At the r²SCAN+rVV10 level, α-SrCN2 (space group Pnma) shows a calculated density of 3.23 g/cm³, an energy relative to the most stable decomposition products of -396 meV per atom and an atomisation energy per atom of 5.82 eV per atom. According to r2SCAN meta-GGA, Cu4Au3 (space group Immm, orthorhombic) has a calculated density of 14.20 g/cm³, an energy relative to the most stable decomposition products of 4 meV per atom, an atomisation energy per atom of 3.74 eV per atom and a D(E_F) of 0.28 per eV per atom. According to r2SCAN meta-GGA, Ca3Y2Te3Se2 (space group R3m, rhombohedral) has a calculated density of 4.88 g/cm³, an energy relative to the most stable decomposition products of 27 meV per atom, an atomisation energy per atom of 4.57 eV per atom and a D(E_F) of 0.18 per eV per atom. When BaAg2GeS4 (tetragonal, I-42m) is measured, the density is 4.93 g/cm³ (calculated from X-ray cell). According to r2SCAN meta-GGA, BaAg2GeS4 (space group I222, orthorhombic) has a calculated density of 4.81 g/cm³, an energy relative to the most stable decomposition products of -35 meV per atom and an atomisation energy per atom of 3.87 eV per atom. According to r2SCAN meta-GGA, SrZnO2 (space group I-4m2) has a calculated density of 5.82 g/cm³, an energy relative to the most stable decomposition products of 173 meV per atom and an atomisation energy per atom of 4.39 eV per atom. According to r2SCAN meta-GGA, CaCoIn4 (space group Pmma, orthorhombic) has a calculated density of 6.95 g/cm³, an energy relative to the most stable decomposition products of 57 meV per atom, an atomisation energy per atom of 2.97 eV per atom and a D(E_F) of 0.26 per eV per atom. At the r2SCAN meta-GGA level, AlHfTaO6 (space group P21/c, monoclinic) shows a calculated density of 8.33 g/cm³, an energy relative to the most stable decomposition products of 48 meV per atom and an atomisation energy per atom of 7.24 eV per atom. At the r2SCAN meta-GGA level, LiCo2Si (space group Fm-3m) shows a calculated density of 6.42 g/cm³, an energy relative to the most stable decomposition products of 8 meV per atom, an atomisation energy per atom of 4.22 eV per atom and a D(E_F) of 0.34 per eV per atom. According to r²SCAN+rVV10, BaPr5P4 (space group P-3m1, trigonal) (nonmagnetic calculation) has a calculated density of 5.07 g/cm³ and a D(E_F) of 0.351 per eV per atom. According to DFT (PBEsol), Ta4CN3 (space group P-3m1, trigonal) has a calculated density of 15.16 g/cm³, an energy relative to the most stable decomposition products of 43 meV per atom and a D(E_F) of 0.30 per eV per atom. At the r2SCAN meta-GGA level, LuZrHgIn5 (space group P4/mmm, tetragonal) shows a calculated density of 9.48 g/cm³, an energy relative to the most stable decomposition products of 19 meV per atom, an atomisation energy per atom of 3.15 eV per atom and a D(E_F) of 0.48 per eV per atom. According to r²SCAN+rVV10, ordered Hg0.75Zn0.25S (space group I-42m, tetragonal) has a calculated density of 6.93 g/cm³, an energy relative to the most stable decomposition products of 37 meV per atom and an atomisation energy per atom of 2.41 eV per atom. At the r2SCAN meta-GGA level, Er2Ni2Si3 (space group Cmcm, orthorhombic) shows a calculated density of 7.95 g/cm³, an energy relative to the most stable decomposition products of 52 meV per atom and a D(E_F) of 0.43 per eV per atom. At the DFT (PBEsol) level, Na2LiMgB6C6 (space group P312, trigonal) shows a calculated density of 2.33 g/cm³, an energy relative to the most stable decomposition products of 75 meV per atom and a D(E_F) of 0.19 per eV per atom. According to r2SCAN meta-GGA, LuYO2S (space group P3m1, trigonal) has a calculated density of 6.85 g/cm³, an energy relative to the most stable decomposition products of 4 meV per atom and an atomisation energy per atom of 6.90 eV per atom. At the r²SCAN+U level, AgFePtO4 (space group P2/m, monoclinic) shows a calculated density of 7.02 g/cm³ and an energy relative to the most stable decomposition products of 51 meV per atom. At the r2SCAN meta-GGA level, Li8Cu16GaSi7 (space group Fm-3m, cubic) shows a calculated density of 5.95 g/cm³, an energy relative to the most stable decomposition products of 16 meV per atom, an atomisation energy per atom of 3.66 eV per atom and a D(E_F) of 0.23 per eV per atom. According to r2SCAN meta-GGA, Mg2B (space group P-3m1, trigonal) has a calculated density of 2.08 g/cm³, an energy relative to the most stable decomposition products of 22 meV per atom, an atomisation energy per atom of 3.27 eV per atom and a D(E_F) of 0.26 per eV per atom. According to DFT (PBEsol), LiLuIr2Sn2 (space group P63/mmc) has a calculated density of 12.23 g/cm³, an energy relative to the most stable decomposition products of 44 meV per atom and a D(E_F) of 0.57 per eV per atom. At the r²SCAN+U level, K2Ti4O9 (space group C2/m, monoclinic) shows a calculated density of 3.50 g/cm³ and an energy relative to the most stable decomposition products of 1 meV per atom. According to r²SCAN+rVV10, CsScP2S6 (space group P312) has a calculated density of 2.48 g/cm³, an energy relative to the most stable decomposition products of -3 meV per atom and an atomisation energy per atom of 4.12 eV per atom. According to r2SCAN meta-GGA, Sc3P2S (space group Immm, orthorhombic) has a calculated density of 3.43 g/cm³, an energy relative to the most stable decomposition products of -8 meV per atom and a D(E_F) of 0.27 per eV per atom. According to r²SCAN+rVV10, HgCd2BeTe4 (space group Pmm2, orthorhombic) has a calculated density of 6.30 g/cm³, an energy relative to the most stable decomposition products of 33 meV per atom and an atomisation energy per atom of 2.54 eV per atom. At the r²SCAN+rVV10 level, Zn2SnS2Cl4 (space group P-4m2) shows a calculated density of 3.42 g/cm³, an energy relative to the most stable decomposition products of 41 meV per atom and an atomisation energy per atom of 3.11 eV per atom. At the r²SCAN+U+rVV10 level, V2B2N2(BF4)F3 (space group P-6c2, hexagonal) shows a calculated density of 2.73 g/cm³ and an energy relative to the most stable decomposition products of 33 meV per atom. According to r²SCAN+rVV10, WSeS (space group Cm, monoclinic) has a calculated density of 8.39 g/cm³, an energy relative to the most stable decomposition products of 1 meV per atom and an atomisation energy per atom of 5.49 eV per atom. At the r2SCAN meta-GGA level, RbSbTeO6 (space group Imma, orthorhombic) shows a calculated density of 5.42 g/cm³, an energy relative to the most stable decomposition products of -87 meV per atom and an atomisation energy per atom of 4.03 eV per atom. At the r2SCAN meta-GGA level, Ba3LaLu2ScO9 (space group I4mm, tetragonal) shows a calculated density of 6.88 g/cm³, an energy relative to the most stable decomposition products of 58 meV per atom and an atomisation energy per atom of 6.43 eV per atom. According to r2SCAN meta-GGA, NaAuO2 (space group Cmcm, orthorhombic) has a calculated density of 7.86 g/cm³, an energy relative to the most stable decomposition products of 11 meV per atom and an atomisation energy per atom of 3.42 eV per atom. When CsIO3 (cubic, Pm-3m) is measured, the density is 4.85 g/cm³. At the r2SCAN meta-GGA level, CsIO3 (space group Pmn21) shows a calculated density of 4.96 g/cm³, an energy relative to the most stable decomposition products of -84 meV per atom and an atomisation energy per atom of 3.11 eV per atom. According to DFT (PBEsol), ScFeCo4Al2 (space group I41/amd, tetragonal) has a calculated density of 6.78 g/cm³, an energy relative to the most stable decomposition products of 41 meV per atom and a D(E_F) of 0.34 per eV per atom. When SiP (Cmc21) is measured, the density is 2.4 g/cm³ (powder). At the r²SCAN+rVV10 level, SiP (space group P63/mmc, hexagonal) shows a calculated density of 2.38 g/cm³, an energy relative to the most stable decomposition products of -39 meV per atom and an atomisation energy per atom of 4.35 eV per atom.